SrNb7O9 (P4/mmm)
functional: r2SCAN with the coupling to phonons
Sommerfeld constant γ from r2SCAN: 11.48 mJ/(mol K²)

phenacite-type germanium nitride
functional: GGA-PBEsol
cell volume per atom: 12.4 Å^3/atom